DFT results

With r2SCAN, we obtain for 1/3[-12-10](10-10) slip in Ti (#194) (under 2% tensile biaxial strain in the plane) (remark: not checked against measurements; this method probably overstates the magnetism) an unstable stacking-fault energy, relaxed only along the normal of 376 mJ/m², a u_max/u_slip on the γ-line, with relaxation only perpendicular to the slip plane of 0.42 and a τ_max (relaxed only along the normal) of 4.81 GPa.
With HSE06 on r2SCAN geometries, we obtain for 1/3[1-100](0001) slip in InN (#186) (in the glide set, under 3% compressive strain along the plane's normal, counting the work against that constant stress) (remark: not checked against measurements) an unstable stacking-fault energy, relaxed only along the normal of 1661 mJ/m² and a GSFE at full slip (normal relaxation only) of 140 mJ/m².
With LDA on r2SCAN geometries, we obtain for 1/2[1-10](111) slip in InSb (#216) (in the shuffle set, under 2% tensile biaxial strain in the plane) (remark: not checked against measurements) an unstable stacking fault energy γ_usf with in-plane relaxation also allowed of 610 mJ/m².
With r2SCAN, we obtain for glide by [100] on the (001) slip plane of CoSi2 (#225) (between atomic planes 1.37 Å apart, under 3% tensile strain along the plane's normal, counting the work against that constant stress) (remark: not checked against measurements) an unstable stacking-fault energy, relaxed only along the normal of 1821 mJ/m², a u_max/u_slip on the γ-line, with relaxation only perpendicular to the slip plane of 0.28 and a τ_max (relaxed only along the normal) of 20.17 GPa.
Calculations on 1/2[1-10](111) slip in GaP (#216) (in the glide set) with LDA on r2SCAN geometries (remark: not checked against measurements) yield an unstable stacking-fault energy, relaxed only along the normal of 4088 mJ/m².
Calculations on 1/2[1-10](111) slip in Si (#227) (in the shuffle set) with HSE06 on r2SCAN geometries (remark: not checked against measurements; the cell has little or no gap) yield an unstable stacking fault energy γ_usf with in-plane relaxation also allowed of 1855 mJ/m².
With LDA on r2SCAN geometries, we obtain for 1/2[1-10](110) slip in ZnS (#216) (remark: not checked against measurements) an unstable stacking-fault energy, relaxed only along the normal of 1206 mJ/m².
Calculations on 1/3[-12-10](10-10) slip in GaN (#186) (between atomic planes 1.82 Å apart, under 2% tensile biaxial strain in the plane) with r2SCAN (remark: not checked against measurements) yield an unstable stacking-fault energy, relaxed only along the normal of 2660 mJ/m², a u_max/u_slip on the γ-line, with relaxation only perpendicular to the slip plane of 0.5 and a τ_max (relaxed only along the normal) of 27.17 GPa.
With PBEsol on r2SCAN geometries, we obtain for 1/6[11-2](111) slip in Rh (#225) (under 3% compressive strain along the plane's normal, counting the work against that constant stress) (remark: not checked against measurements) an unstable stacking-fault energy, relaxed only along the normal of 629 mJ/m² and a GSFE at full slip (normal relaxation only) of 217 mJ/m².
Calculations on 1/2[110](001) slip in PbTe (#225) (between atomic planes 3.27 Å apart) with PBEsol on r2SCAN geometries (remark: not checked against measurements) yield an unstable stacking-fault energy, relaxed only along the normal of 333 mJ/m².
With PBEsol on r2SCAN geometries, we obtain for 1/2[1-11](110) slip in AlRu (#221) (remark: not checked against measurements) an unstable stacking fault energy γ_usf with in-plane relaxation also allowed of 1005 mJ/m².
Calculations on 1/2[1-10](111) slip in GaAs (#216) (in the shuffle set, under 3% tensile strain along the plane's normal, counting the work against that constant stress) with PBEsol on r2SCAN geometries (remark: not checked against measurements) yield an unstable stacking fault energy γ_usf with in-plane relaxation also allowed of 1061 mJ/m².
With PBEsol on r2SCAN geometries, we obtain for 1/3[-12-10](10-10) slip in Mg (#194) (remark: not checked against measurements) an unstable stacking-fault energy, relaxed only along the normal of 213 mJ/m².
With RPBE on r2SCAN geometries, we obtain for glide by [001] on the (100) slip plane of PdCu (#221) (remark: not checked against measurements) an unstable stacking-fault energy, relaxed only along the normal of 1064 mJ/m².
Calculations on 1/3[2-1-10](01-11) slip in WC (#187) with r2SCAN (remark: not checked against measurements) yield an unstable stacking fault energy γ_usf with in-plane relaxation also allowed of 2855 mJ/m² and a fraction of the full slip at which the generalized stacking fault energy peaks, also relaxed laterally of 0.4.
Calculations on glide by [0001] on the (11-20) slip plane of ZrB2 (#191) (between atomic planes 1.58 Å apart) with LDA on r2SCAN geometries (remark: not checked against measurements) yield an unstable stacking fault energy γ_usf with in-plane relaxation also allowed of 3661 mJ/m².